First-principles data

At the r²SCAN ΔSCF on r²SCAN+rVV10 geometries level, a surface Si atom (bonded to 3 Si, and to O of the adsorbate; 1.9 Å below the adsorbate-free surface's top heavy atom; one of 2 alike) beside reacted Hf(OMe)4 (turned into C4H12Cl2HfO4 (with Cl2 from the slab, on Si)) on Cl–Si(100)(2×1) with one Si–Cl bond per dimer atom (θ = 0.85 nm⁻²) (remark: its lab check passed, but had no case like this; other products may be lower) shows an E_B(Si 2p3/2) (adsorbate-free surface E_vac = 0, calibrated to one experimental line) of 105.93 eV, a silicon 2p3/2 core-electron binding energy shift (ΔCEBE) from the same level in the substrate of 1.01 eV, a ΔBE_initial(Si 2p3/2) vs. substrate peak of 0.72 eV and a screening component of the substrate-referenced silicon 2p3/2 binding-energy shift of 0.29 eV.
At the r²SCAN ΔSCF on r²SCAN+rVV10 geometries level, a Si atom (in C3H7Cl2Si; bonded to C and 2 Cl, and to O of the surface) of the adsorbed product of the step O-H* + Si(nPr)Cl3 → O-Si(nPr)Cl2* + HCl on amorphous SiO2 surface at a coverage of 4.1 OH per nm² (θ = 0.69 nm⁻²) (remark: its lab check passed, but had no case like this; one small patch, and a learned potential made the glass; the surface is metastable, as it has a lower form; the product may have lower forms) shows an E_B(Si 2p3/2) (adsorbate-free surface E_vac = 0, calibrated to one experimental line) of 108.47 eV, a silicon 2p3/2 core-electron binding energy shift (ΔCEBE) from the same level in the substrate of -0.39 eV, a ΔBE_initial(Si 2p3/2) vs. substrate peak of -0.07 eV and a screening component of the substrate-referenced silicon 2p3/2 binding-energy shift of -0.32 eV.